ordered Si0.5Ge0.5 in Pm, monoclinic, Sb substituting for Ge (Sb_Ge) (site 4 of 6), with 8.33% antimony
functional: BLYP
calculated largest gap near EF: 0.527 eV
calculated electronic gap between occupied and empty levels: 0.000 eV
measured: Si0.5Ge0.5 (alloy, amorphous): optical gap = 1.43 eV (film, hydrogenated a-Si,Ge:H, about 50 at.% Ge, magnetron sputtered, Tauc plot)

ordered WS1.5Se0.5 in P3m1, trigonal, neutral Se vacancy (V_Se), supercell of 24 atoms
functional: vdW-DF2
calculated largest gap near EF: 0.433 eV
calculated electronic gap between occupied and empty levels: 0.433 eV

ordered GaSe0.5S0.5 in R3m, rhombohedral, Cd substituting for Ga (Cd_Ga) (next to 1 Ga and 3 S), with 12.5% cadmium
functional: PBE+D3(BJ)
calculated largest gap near EF: 0.600 eV
calculated electronic gap between occupied and empty levels: 0.000 eV

In3Ga2AlN6 in Cm, monoclinic, neutral antisite Ga on the In sublattice (Ga_In) (site 1 of 3), supercell of 36 atoms
functional: HSE06@PBE
calculated largest gap near EF: 1.827 eV
calculated electronic gap between occupied and empty levels: 1.827 eV